First-principles data

When the Mn_{Sn} defect in rutile stannic oxide (P42/mnm, No. 136) (minimum-energy configuration at every charge state) is calculated with DD-r2SCAN (remark: not checked against measurements), the relaxation volume (charge -1, Fermi level at the valence band top) is -2.6 Å³ and the relaxation volume (charge -1, Fermi level at the conduction band bottom) is -11.2 Å³. When the bond-breaking step that turns adsorbed CH3C(CH2)CH3 into adsorbed CH3C(CH2)CH2 plus hydrogen adatom on Al/Rh-terminated RhAl(110) is calculated with r2SCAN+rVV10//rev-vdW-DF2 (remark: not checked against measurements), the reaction energy (each species adsorbed separately) is -0.16 eV. We ran PBE0-D3(BJ)//ωB97X-D3(BJ) on gaseous AsH (name: arsenic monohydride) and found that its adiabatic ionization energy is 9.63 eV. We ran r2SCAN+rVV10 on Mo adatom on free-standing monolayer phosphorene (remark: the same atoms are lower as another defect; not checked against measurements) and found that its formation energy when neutral (from bcc Mo) is 2.86 eV. We ran r2SCAN+rVV10 on the reaction Si-Si + H2O → Si-OH + H-Si of one molecule with one Si-Si bond in a-SiC:H with 42 at.% H (modeled as Si40C44H60) (3-bond average, typical sites) (remark: barely checked against measurements; the glass is a bond-switching model; probably about 0.2 eV too low, to judge by coupled cluster on molecules; many such bonds gave no path) and found that its transition-state energy (relative to the free gas and the empty glass) is 2.53 eV and its activation barrier (from the molecule's lowest state beside the bond) is 2.81 eV. We ran transition-state theory on rev-vdW-DF2//r2SCAN+rVV10 on RuO4 adsorbed on a full inhibitor layer of butyltrihydroxysilane (bound by Si(nBu)(OH)3 + NH2* → SiC4H11O3* + NH3; 3.4 per nm²), less one molecule per cell, on amorphous Si3N4 with 4.3 NH2 and 4.3 NH per nm² (1.16 nm² cell) (remark: not checked against measurements; one patch of a glass that a learned potential made; the reference layer relaxed to a lower form; the slab has a lower form; with estimated vibrations) and found that its Arrhenius activation energy of molecular desorption (250 °C) is 0.63 eV, its log10 of the rate constant of molecular desorption in s⁻¹ (150 °C) is 7.8, its log10 of the rate constant of molecular desorption in s⁻¹ (250 °C) is 9.3 and its log10 of the rate constant of molecular desorption in s⁻¹ (350 °C) is 10.3. When an O atom (bonded to 2 In and 2 Zn at 1.96 to 2.29 Å) in amorphous multicomponent oxide with In, Ga and Zn cations in a mole ratio of 1:1:2 (defect-free quenched configuration #5) is calculated with LAK on r2SCAN geometries (remark: such values missed their lab check; a learned potential made the glass), the quadrupole coupling C_Q of ¹⁷O is 1.26 MHz. When the gas-phase reaction [Cu(NEt2)]2 → 2 Cu(NEt2) is calculated with CCSD(T)//PBE0-D3(BJ) (remark: not checked against measurements), the dissociation enthalpy at 298 K is 272.3 kJ/mol.